Within r²SCAN, C3 Mo4 Ta2 in C2/m, #12 (C2/m order with 44% unlike pairs) is found to have a density of electronic states g(E) within roughly 0.2 eV on either side of the Fermi level of 0.430 states/eV per atom and an energy per atom referenced to the C2/m-ordered phase with 50% unlike pairs of 17.09 meV/atom.